DFT results

aqueous-phase [Zr(C4H3O6)(OH)2(H2O)2]−, distorted pentagonal bipyramidal, singlet, ligand bound by 1 alcohol O, 1 alcohol OH and 1 carboxyl O, protonated at coordinated alcohol O; ligand, in any protonation state: L-tartrate by ωB97M-V/SMD//B3LYP-D4 with no outer waters => Wiberg index of the Zr–O_alc bond to the ligand 0.69, ligand carboxyl O–Zr Wiberg bond order 0.38, Zr–ligand alcohol OH Wiberg bond index 0.22, lowest Zr–OH Wiberg bond index 0.81, max. WBI(Zr–OH) 0.82, smallest WBI between Zr and a coordinated water molecule 0.33